DFT results

Ca2Ag7Al12 in No. 174 was studied in r²SCAN, where its absorption of a small sphere in water (400 to 700 nm) equals 11 μm²/μm³ and its absorption of a small sphere in water (700 to 1350 nm) equals 3.7 μm²/μm³.
Within r²SCAN, LaZn2Si2 in No. 139 is found to have an absorption of a small sphere in water (400 to 700 nm) of 13 μm²/μm³ and an absorption of a small sphere in water (700 to 1350 nm) of 4.4 μm²/μm³.